Computed values

## free-standing HfO2 slab (parent phase: monoclinic P21/c, orientation: (-111), cation layers: 6), no surface passivation, Lu incorporated on Hf sites of the uppermost cation layer, 2 per 44 Å² cell along with 1 oxygen vacancy
r²SCAN+rVV10 results
remark: not checked against measurements
mean change on doping in the bond vectors of cation layer 1, counted from the face near the dopants: 0.42 Å
mean change on doping in the bond vectors of cation layer 2, counted from the face near the dopants: 0.07 Å
mean change on doping in the bond vectors of cation layer 3, counted from the face near the dopants: 0.02 Å
mean change on doping in the bond vectors of cation layer 4, counted from the face near the dopants: 0.01 Å
mean change on doping in the bond vectors of cation layer 5, counted from the face near the dopants: 0.01 Å
mean change on doping in the bond vectors of cation layer 6, counted from the face near the dopants: 0.01 Å